Calculated properties

transition-state theory on PBE0-D3(BJ) predicts that the gas-phase reaction MoHCl3 → MoCl2 + HCl (remark: not checked against measurements; the products need a change of spin) has a log10 of the high-pressure-limit unimolecular rate constant k∞ in s⁻¹ at 200 °C of -13.1, a log10 of the high-pressure-limit unimolecular rate constant k∞ in s⁻¹ at 300 °C of -8.2 and a log10 of the high-pressure-limit unimolecular rate constant k∞ in s⁻¹ at 400 °C of -4.9.
r2SCAN+rVV10 gives the reaction [C6H4N3]* + Hf(NMe2)4 → NMe2* + [C6H4N3]Hf(NMe2)3 (Hf(NMe2)4 = tetrakis(dimethylamido)hafnium) at a full inhibitor layer of benzotriazole (bound by benzotriazole + OH* → C6H4N3* + H2O; 2.1 per nm²) on amorphous SiO2 with 4.1 OH per nm² (1.45 nm² cell) (remark: an unconfirmed saddle; one patch of a glass that a learned potential made; the slab has a lower form) a Bader charge on the reacting Si atom in the transition state of 3.28 e and a Bader charge on the reacting Hf atom in the transition state of 2.45 e.
transition-state theory on rev-vdW-DF2//r2SCAN+rVV10 gives the reaction [C4H11O3Si]* + Ru(tmm)(CO)3 → [C4H11O3Si]Ru(tmm)(CO)2* + CO (Ru(tmm)(CO)3 = tricarbonyl(trimethylenemethane)ruthenium) at a full inhibitor layer of butyltrihydroxysilane (bound by Si(nBu)(OH)3 + NH2* → SiC4H11O3* + NH3; 3.4 per nm²), less one molecule per cell, on a-Si3N4 with 4.3 NH2/nm² and 4.3 NH/nm² (1.16 nm² supercell, gas pressure 10 Pa) (remark: not checked against measurements; its edge-sharing tetrahedra may be unusually reactive; one patch of a glass that a learned potential made; the reference layer relaxed to a lower form; the slab has a lower form; with estimated vibrations) a log10(r_net / s⁻¹) per site at 150 °C, competing reactions neglected of -15.5, a log10(r_net / s⁻¹) per site at 250 °C, competing reactions neglected of -12.6 and a log10(r_net / s⁻¹) per site at 350 °C, competing reactions neglected of -10.6.
HSE06 ΔSCF on r2SCAN geometries gives an O atom (neighbours In at 2.08 Å (which has 5 O), In at 2.09 Å (6 O), In at 2.21 Å (5 O); 3.61 Å from the defect) at an O vacancy (charge 0; the missing O was bonded to 3 In; nearest metals In at 1.9 Å, In at 2.4 Å, In at 3.1 Å, In at 3.7 Å and In at 3.8 Å) in amorphous In2O3 (remark: not checked against measurements; a learned potential made the glass; the structure isn't a minimum in HSE06; it may ionize in a larger cell; includes a lasting rearrangement of the glass) an O 1s XPS binding energy shift vs. the mean over O atoms in the defect-free film of -0.34 eV.
binary-encounter-Bethe (BEB) theory on Hartree-Fock orbitals with an ωB97M-V threshold gives gaseous LuOF (name: fluorooxolutetium) (remark: not checked against measurements; Hartree-Fock's electronic state may differ from DFT's) an ionization rate constant Kiz for Maxwellian electrons at Te = 2 eV of 3.7e-16 m³/s, an ionization rate constant Kiz for Maxwellian electrons at Te = 3 eV of 2.3e-15 m³/s, an ionization rate constant Kiz for Maxwellian electrons at Te = 5 eV of 1.2e-14 m³/s and an ionization rate constant Kiz for Maxwellian electrons at Te = 10 eV of 5.4e-14 m³/s.
LAK gives interstitial F in a stack of amorphous SiO2 between Mo(110) electrodes with 1.8 more O per nm² (2.8 Å inside the electrode from interface 1, 8.9×10¹³ per cm²) (remark: one site in one model; includes a wider rearrangement of the stack; only its sign was checked against measurements) a change in electron barrier height, ΔΦB,n (positive = higher EWF) of -0.07 eV.
LAK on r2SCAN geometries gives a Ga atom (bonded to 5 O; 3.84 Å from the defect) at interstitial H (charge +1; as a hydroxyl; nearest metals Ga at 2.4 Å, Zn at 2.5 Å, Zn at 2.5 Å, Zn at 2.6 Å and Zn at 2.8 Å) in a-GaZnO (Ga:Zn = 1:2) (remark: such values missed their lab check; a learned potential made the glass; includes a lasting rearrangement of the glass; the sign means little, as η is near 1) a nuclear quadrupole coupling constant C_Q of ⁷¹Ga of 27.2 MHz.
r2SCAN+rVV10 gives a Hf atom (in C9H17HfN2O3; bonded to 2 N and 5 C, and to 2 O of the surface) of the adsorbed product of the step O-Hf(C5H5)(NMe2)2* + O3 → O-Hf(C5H5)(NMe2)(NMeCH2-OOOH)* (earlier: HfCp(NMe2)3 binds at O-H and loses NMe2 as HNMe2) on hydroxylated (-111) face of monoclinic-phase HfO2 bearing 2.3 terminal and 2.3 bridging OH groups per square nanometer (areal coverage of 0.76 per square nanometer) (remark: the product may have lower forms) a smallest bonded Hf–N distance of 2.20 Å, a longest Hf-N bond distance of 2.28 Å, a smallest bonded Hf–C distance of 2.56 Å, a longest Hf-C bond distance of 2.60 Å, a shortest Hf(adsorbate)–O(surface) bond length of 1.95 Å and a maximum Hf–O bond distance to the substrate of 2.19 Å.
r2SCAN+rVV10//rev-vdW-DF2 gives the reaction HCOOH* + I* → HCOO* + HI* on Mo(110) (remark: not checked against measurements) a reaction energy with each species adsorbed separately of 1.43 eV.
HSE06-D3(BJ)//r2SCAN+rVV10 gives the etch step (*Ge)2GeCl2 + Cl(g) → (*Ge)GeCl3 + *Ge• (Cl• breaking the Ge-Ge back bond; once the site has reacted with 1 Cl2) on Ge(100)-(2×1), with one Cl on each dimer atom (1.28 nm² cell) (remark: this method missed its lab check on barriers; includes the strain of a crowded layer; semilocal DFT tends to lower or remove radicals' barriers; the path was followed in a higher electronic state; without the halogen atom's spin-orbit coupling) an energy of the transition state relative to the isolated reactants of -0.09 eV.
HSE06 predicts that C_Zn in cubic zinc telluride (remark: spin-orbit coupling matters here, and is left out) has a triple acceptor level (2-/3-) above Ev of 1.75 eV and a triple acceptor level (2-/3-) below Ec of 0.57 eV.
rev-vdW-DF2 gives the reaction Ti(NH3)Br3* → Ti(NH3)Br2* + Br* on N/Ti-terminated TiN(100) (remark: this method missed its lab check) an ETS − EIS, with the adsorbed reactant as initial state of 0.81 eV.
scalar-relativistic PBE0 gives a single gas-phase pair of neutral Co and Ru atoms (energies in the center-of-mass system, collision at zero impact parameter, lowest state found) (remark: not checked against measurements) a distance of closest approach at 1000 eV of 0.601 Å and a distance of closest approach at 3000 eV of 0.4251 Å.
B2GP-PLYP-D3(BJ)//ωB97X-D3(BJ) gives the gas-phase dissociation CHFClI → CHClI + F (remark: not checked against measurements) a bond strength (BDE, 0 K) of 4.44 eV.
r2SCAN+rVV10//rev-vdW-DF2 gives an adlayer of atomic N on Al/Ni-terminated NiAl(110) (0.94 nm² cell) (remark: not checked against measurements; the surface itself rearranges; lies above a mixture of thinner and denser layers in rev-vdW-DF2) an average formation energy per adsorbate at a coverage of 8.5 nm⁻², relative to gas-phase N2 of -0.25 eV.
ωB97M-V//ωB97X-D3(BJ) gives gaseous Se(iPr)Cl (name: chloro(isopropyl)selenium) a Se 4p character of the added electron's orbital in the geometry-optimised anion of 66 %, a Cl 3p character of the added electron's orbital in the geometry-optimised anion of 29 % and an rms radius of the anion orbital holding the extra electron after geometry relaxation of 2.0 Å.